Calculations on the reaction Mg-O + H2 → Mg-H + H-O of one molecule with one Mg-O bond in amorphous MgSiO3 (at one 2.02 Å bond picked for a low product, with the attacked Mg bonded to 5 O, and the leaving O to 1 Si and 2 Mg at angles of 91° and 137° to the bond, in the product) with r2SCAN+rVV10 (remark: a learned potential made the glass; other bonds change too) yield a distance between the attacked Mg and the leaving O of 4.23 angstrom, a distance of the molecule's attacking hydrogen atom from the attacked magnesium atom of 1.79 angstrom, a distance of the transferred hydrogen from the incoming molecule's attacking hydrogen of 5.58 angstrom and a separation between the departing oxygen and the hydrogen being transferred of 1.00 angstrom.